compound	space group	case	functional	remark	result	observed
Al2YLaO6	R32	(10-10) biaxial strain, ε_∥ = -3%, ε_⊥ = 0	PBEsol	-	⟨d_NN⟩ 1.947 Å	-
NiCoFe	P3m1	-	MEAM (force field)	without LO-TO splitting	highest-frequency Γ mode without LO–TO splitting 279 cm^-1	-
GePb6C7	R3m	-	PET-MAD-S 1.6 (machine-learned potential)	doubtful: it includes the strain energy of another functional's geometry	E_form 1.3 eV atom⁻¹	-
Zn2SSe	R3m	-	r2SCAN	-	electron band mass 0.17 m_e	-
Mg4CuAs3	P-6m2	under 2 GPa pressure	PBEsol	-	mean atomic volume 20 Å^3/atom	-
RuFe	Pm-3m	-	AM05	-	mean atomic volume 12 Å^3/atom	-
Fe2PtNi	I4/mmm	-	PBE	-	near-Fermi-level density of states (DOS, window half-width ≈ 0.2 eV) 0.634 states/eV per atom; mean magnitude of the group velocity on the Fermi surface 4.469 10⁵ m/s; electron spin polarization in an energy window around E_F -50.43 %; maximum site-projected spin moment 2.970 μB	-
SnGe3Se3Te	Pm	-	rev-vdW-DF2	-	mean atomic volume 26 Å^3/atom	-
Hg5S2Se2Te	I-4m2	-	PBEsol	-	E_form -0.2 eV atom⁻¹	-
In2Al2PAs3	R3m	-	PET-OMat-S (machine-learned potential)	-	E_form -0.3 eV atom⁻¹	-
BaCaMg4As4	P2/m	-0.8% biaxial strain in the (001) plane	PBEsol	-	longest Ba bond length in the first coordination shell 3.217 Å; strain along the (001) plane normal 0.493 %	-
SnAlMg6	P-6m2	(11-20) plane strained biaxially by +0.75%	PBE	-	mean atomic volume 22 Å^3/atom	-
Al2ScLaO6	P21/c	-	PBE0+D3(BJ)	-	theoretical bandgap energy 5.9 eV	-
fluorite-type silica	-	-	LDA	-	E_form -2.1 eV atom⁻¹	SiO2 (phase not stated): formation enthalpy -3.144 eV/atom (298 K, rotating bomb calorimetry)
Ni3CoTi2Si6	Amm2	+3% [001] uniaxial strain, lateral dimensions fixed	PBEsol	-	near-Fermi-level density of states (DOS, window half-width ≈ 0.4 eV) 0.340 states/eV per atom; uniaxial stress (tension positive) 6.535 GPa	-
Zn3S2Te	I-4m2	(001) plane strained biaxially by -3%	r2SCAN	without LO-TO splitting	highest-frequency Γ mode without LO–TO splitting 322 cm^-1	-
B2 SiRu	-	-	MS2	doubtful	near-Fermi-level density of states (DOS, window half-width ≈ 0.2 eV) 0.113 states/eV per atom	-
GaS	-	sheet, +3% biaxial strain in its plane	HSE06@PBE	-	IP 6.6 eV	-
Li2TiO3	Immm	-	PBE0	-	theoretical lowest direct bandgap 4.613 eV	-
hafnium disulfide	-	2D sheet, uniaxial strain of +0.75% in the sheet plane, transverse to the shortest primitive vector	MACE-MPA-0 (machine-learned potential)	-	lowest optical-branch frequency at the BZ center (negative for an imaginary mode) 156.7 cm^-1	-
NaLi2CuTiSe4	P-42m	-	HSE06	-	theoretical bandgap energy 2.6 eV	-
MoTaCN	P3m1	-	PBE	-	near-Fermi-level density of states (DOS, window half-width ≈ 0.2 eV) 0.260 states/eV per atom	-
Fe3LaSi2	P6/mmm	(0001) plane strained biaxially by +2.4%	rSCAN	-	total magnetic moment per atom 0.0 μB/atom	-
SnTiPb2O6	P4/mmm	-	PBEsol+U	-	electron band mass 0.30 m_e	-